According to r²SCAN, a neutral Sb monovacancy (V(Sb)) in skutterudite IrSb3 (32-atom cell) has a mean outward shift of the defect site's first shell of neighbours of 0.051 Å and a largest shift of a host atom of 0.422 Å.
At the AM05 level, the (100) surface of GaAl4Sb5 (space group Imm2) (8.7 Å film) shows an ionization potential of 4.64 eV.
According to GGA-PBEsol, a two-dimensional (2D) nanosheet of scacchite (MnCl2) (space group R-3m) (3 layers) (remark: not the ground state) has a largest spin moment on one atom of 4.375 μB.
According to HSE06@PBE, P substituting for S in orthorhombic SiS2 (space group Ibam) (1 in 24) has a calculated gap between filled and empty levels of 1.693 eV, a net spin moment of the cell of 1 μB and a largest spin moment on one atom of 0.261 μB.
At the r²SCAN level, Ag1 Al1 (11-20) (space group P-6m2) (8.9 Å film) (remark: doubtful) shows a density of states within about 0.2 eV of the Fermi level of 0.412 states/eV per atom.
According to GGA-PBEsol, a neutral C monovacancy (V(C)) (5-fold site) in C4 K1 La1 (space group C2) (24-atom cell) has a mean outward shift of the defect site's first shell of neighbours of -0.303 Å and a largest shift of a host atom of 0.558 Å.
At the GGA-PBE level, a neutral Sc vacancy (site 1 of 2) in Sc3In2N5 (space group R-3m) (30-atom cell) shows a mean outward shift of the defect site's first shell of neighbours of 0.165 Å and a largest shift of a host atom of 0.176 Å.
According to MACE-MPA-0 (machine-learned potential), Sr2ZrTiO6 (space group P4mm) has a volume of 13.8 Å³ per atom.